Simulation summary

dielectric-dependent PBE0 gives ML WSe$_{2}$ with an a-B$_{0.7}$La$_{0.3}$O$_{1.5}$ overlayer (remark: a learned potential made the glass; this method failed its lab check) a calculated E$_{g}$ (insulator) of 7.595 eV. dielectric-dependent PBE0 gives GaAs with an a-Mg$_{2}$Nb$_{2}$O$_{7}$ overlayer (remark: a learned potential made the glass; this method failed its lab check) a calculated E$_{g}$ (insulator) of 5.681 eV. dielectric-dependent PBE0 predicts that amorphous Ga0.9Ta0.1O1.6 on 4H-SiC (remark: a learned potential made the glass) has a calculated E$_{g}$ (insulator) of 4.999 eV. dielectric-dependent PBE0 gives amorphous AlLaO3 on Si (remark: a learned potential made the glass; this method failed its lab check) a calculated E$_{g}$ (insulator) of 6.142 eV. dielectric-dependent PBE0 gives 4H-SiC with an a-Ho$_{0.7}$Si$_{0.3}$O$_{1.65}$ overlayer (remark: a learned potential made the glass; 4f levels left out) a calculated E$_{g}$ (insulator) of 6.366 eV. dielectric-dependent PBE0 gives InAs with an a-Al$_{2}$Hf$_{2}$O$_{7}$ overlayer (remark: a learned potential made the glass; this method failed its lab check) a calculated E$_{g}$ (insulator) of 6.642 eV. dielectric-dependent PBE0 predicts that amorphous Ti0.5Y0.5O1.07N0.46 on Ge (remark: a learned potential made the glass; this method failed its lab check) has a calculated E$_{g}$ (insulator) of 4.011 eV. dielectric-dependent PBE0 predicts that 4H-SiC with an a-Hf$_{0.7}$Nd$_{0.3}$O$_{1.35}$N$_{0.34}$ overlayer (remark: a learned potential made the glass; 4f levels left out) has a calculated E$_{g}$ (insulator) of 4.636 eV. dielectric-dependent PBE0 predicts that amorphous Al0.7Zr0.3O1N0.43 on GaN (remark: a learned potential made the glass) has a calculated E$_{g}$ (insulator) of 4.998 eV. dielectric-dependent PBE0 predicts that Si with an a-Sc$_{0.6}$Zr$_{0.4}$O$_{1.7}$ overlayer (remark: a learned potential made the glass; this method failed its lab check) has a calculated E$_{g}$ (insulator) of 5.636 eV. dielectric-dependent PBE0 predicts that GaN with an a-Zr$_{0.8}$La$_{0.2}$O$_{1.38}$N$_{0.35}$ overlayer (remark: a learned potential made the glass) has a calculated E$_{g}$ (insulator) of 4.127 eV. dielectric-dependent PBE0 gives amorphous Ti0.7Sc0.3O1.13N0.48 on GaN (remark: a learned potential made the glass) a calculated E$_{g}$ (insulator) of 3.315 eV.